Compound, System, Method, Remark, ¹⁷O NMR quadrupolar coupling parameter C_Q [MHz]
amorphous InGaZnO4, "O atom (bonded to 1 In, 1 Ga and 2 Zn; to 1 Ga and 2 Zn without the defect; 1.94 Å from the defect) at an O vacancy (charge +2; the missing O was bonded to 2 In and 1 Zn; nearest metals Zn at 2.0 Å, In at 2.1 Å, In at 2.3 Å, Zn at 2.7 Å and Zn at 3.1 Å)", HSE06 on r2SCAN geometries, such values missed their lab check; a learned potential made the glass, -2.26